Computed values

formula & space group & observed & functional & result \\
\hline
Lu2InGa3O9 (lutetium indium gallium oxide) & P63cm & - & DFT-r2SCAN & electron density-of-states effective mass 0.32 mₑ; m*_e along the lightest axis 0.32 mₑ; electron effective mass in the heaviest direction 0.32 mₑ; interband spacing to the next-higher band at the electron band edge 1.69 eV; hole density-of-states effective mass 4.48 mₑ; effective hole mass m_h* along the direction of smallest mass 3.22 mₑ \\
tellurobismuthite (Bi2Te3) & - & electron mass 0.58 m_e (tetradymite, density-of-states), hole mass 0.21 m_e (300 K) & DFT-r2SCAN & electron density-of-states effective mass 0.19 mₑ; lightest-direction m_e* (r2SCAN) 0.13 mₑ; m_e* (r2SCAN, heaviest direction) 0.54 mₑ; interband spacing to the next-higher band at the electron band edge 0.29 eV; hole density-of-states effective mass 0.20 mₑ; effective hole mass m_h* along the direction of smallest mass 0.13 mₑ \\
InSI & Pmmn & - & r2SCAN+rVV10 & electron density-of-states effective mass 0.77 mₑ; m*_e along the lightest axis 0.27 mₑ; electron effective mass in the heaviest direction 3.52 mₑ; interband spacing to the next-higher band at the electron band edge 0.39 eV; hole density-of-states effective mass 1.13 mₑ; effective hole mass m_h* along the direction of smallest mass 0.24 mₑ \\
Ba4ZnTiTa2O12 & P4/mmm & - & DFT-r2SCAN & electron density-of-states effective mass 1.67 mₑ; m*_e along the lightest axis 0.43 mₑ; interband spacing to the next-higher band at the electron band edge 0.82 eV; hole density-of-states effective mass 3.02 mₑ; effective hole mass m_h* along the direction of smallest mass 0.57 mₑ; effective hole mass m_h* along the direction of largest mass 15.66 mₑ \\
TlCrGeS4 & P2/m & - & DFT-r2SCAN & electron density-of-states effective mass 0.51 mₑ; m*_e along the lightest axis 0.32 mₑ; electron effective mass in the heaviest direction 0.77 mₑ; interband spacing to the next-higher band at the electron band edge 1.07 eV; hole density-of-states effective mass 1.15 mₑ; effective hole mass m_h* along the direction of smallest mass 0.41 mₑ \\
TeO2 & P-421m & - & DFT-r2SCAN & electron density-of-states effective mass 2.49 mₑ; m*_e along the lightest axis 0.68 mₑ; electron effective mass in the heaviest direction 2.39 mₑ; interband spacing to the next-higher band at the electron band edge 0.00 eV; hole density-of-states effective mass 2.14 mₑ; effective hole mass m_h* along the direction of smallest mass 0.86 mₑ \\
ZnIn2Se2S2 & C2 & - & DFT-r2SCAN & electron density-of-states effective mass 0.18 mₑ; m*_e along the lightest axis 0.16 mₑ; electron effective mass in the heaviest direction 0.22 mₑ; interband spacing to the next-higher band at the electron band edge 1.47 eV; r²SCAN hole DOS mass m_dh 0.91 mₑ; effective hole mass m_h* along the direction of smallest mass 0.21 mₑ \\
Hg2WO4 & C2/c & - & r2SCAN+D4 & electron density-of-states effective mass 1.88 mₑ; minimum energy separation to the next conduction band for states near the CBM 0.04 eV; m*_e along the lightest axis 0.25 mₑ; electron effective mass in the heaviest direction 3.31 mₑ; interband spacing to the next-higher band at the electron band edge 0.35 eV; hole density-of-states effective mass 1.18 mₑ \\
Ge6HBr5 & P3m1 & - & DFT-r2SCAN & electron density-of-states effective mass 0.34 mₑ; m*_e along the lightest axis 0.11 mₑ; interband spacing to the next-higher band at the electron band edge 0.06 eV; hole density-of-states effective mass 1.20 mₑ; effective hole mass m_h* along the direction of smallest mass 0.34 mₑ; energy separation to the next band at the valence band maximum 0.00 eV \\
InTeI & P63mc & - & r2SCAN+rVV10 & electron density-of-states effective mass 0.17 mₑ; m*_e along the lightest axis 0.16 mₑ; electron effective mass in the heaviest direction 0.25 mₑ; interband spacing to the next-higher band at the electron band edge 0.79 eV; hole density-of-states effective mass 2.85 mₑ; effective hole mass m_h* along the direction of smallest mass 1.49 mₑ \\
KCrSnSe4 & Pm & - & r2SCAN+rVV10 & electron density-of-states effective mass 0.75 mₑ; m*_e along the lightest axis 0.33 mₑ; electron effective mass in the heaviest direction 2.84 mₑ; interband spacing to the next-higher band at the electron band edge 1.34 eV; hole density-of-states effective mass 3.38 mₑ; effective hole mass m_h* along the direction of smallest mass 0.40 mₑ \\
ZrI2 (zirconium iodide) & R3m & - & DFT-r2SCAN & electron density-of-states effective mass 1.85 mₑ; m*_e along the lightest axis 0.50 mₑ; electron effective mass in the heaviest direction 0.61 mₑ; interband spacing to the next-higher band at the electron band edge 1.16 eV; hole density-of-states effective mass 2.80 mₑ; effective hole mass m_h* along the direction of smallest mass 0.42 mₑ \\
Ga4P3SCl & Pnma & - & r2SCAN+D4 & electron density-of-states effective mass 3.02 mₑ; minimum energy separation to the next conduction band for states near the CBM 0.00 eV; m*_e along the lightest axis 0.47 mₑ; electron effective mass in the heaviest direction 20.59 mₑ; interband spacing to the next-higher band at the electron band edge 0.00 eV; hole density-of-states effective mass 0.68 mₑ \\
Sc2CI2 & P-3m1 & - & r2SCAN+rVV10 & electron density-of-states effective mass 2.40 mₑ; m*_e along the lightest axis 0.42 mₑ; electron effective mass in the heaviest direction 5.40 mₑ; interband spacing to the next-higher band at the electron band edge 2.92 eV; hole density-of-states effective mass 1.05 mₑ; effective hole mass m_h* along the direction of smallest mass 0.35 mₑ \\
Mn2ZnAs2 & P42/nmc & - & DFT-r2SCAN & electron density-of-states effective mass 4.19 mₑ; m*_e along the lightest axis 1.07 mₑ; electron effective mass in the heaviest direction 1.54 mₑ; interband spacing to the next-higher band at the electron band edge 0.57 eV; hole density-of-states effective mass 2.72 mₑ; effective hole mass m_h* along the direction of smallest mass 0.93 mₑ \\
LaCuTeS & P21/c & - & DFT-r2SCAN & electron density-of-states effective mass 0.63 mₑ; m*_e along the lightest axis 0.23 mₑ; electron effective mass in the heaviest direction 2.22 mₑ; interband spacing to the next-higher band at the electron band edge 1.22 eV; hole density-of-states effective mass 0.82 mₑ; effective hole mass m_h* along the direction of smallest mass 0.49 mₑ \\